DFT results

Compound & Symmetry & System & Method & Remark & Result \\
\hline
Ba6Os2N6O & R-3 & - & r²SCAN+D3(BJ) & - & density of states N(E) averaged over approximately EF ± 0.4 eV 0.331 states/eV per atom; spin polarization near the Fermi level 61.62 %; maximum site-projected spin moment 0.458 μB \\
CuMg4Rh & I422 & - & rMS-RPBEl & - & density of states N(E) averaged over approximately EF ± 0.2 eV 0.236 states/eV per atom \\
Cu2CdSiSe4 & Pmn21 & Nb substituting for Cd, 1 in 4 & r²SCAN+D3(BJ)-ATM & doubtful: it includes the strain energy of another functional's geometry & ΔE_sub 2.04 eV \\
Cd4HgS4Se & R3m & - & HSE & - & volume per atom 26.3 Å^3/atom \\
Al2Mg3O8Si & Cm & - & r²SCAN & - & volume per atom 9.9 Å^3/atom \\
AlNb5Sn2 & I4/mcm & (101) surface, t_film = 6.9 Å & GGA-PBEsol & - & work function Φ 4.07 eV \\
ordered CsNa0.5Li0.5Te & P-4m2 & - & DFT-LDA & - & volume per atom 34.7 Å^3/atom \\
Ag4BaMg2Zn & R-3m & - & r²SCAN & - & volume per atom 22.7 Å^3/atom \\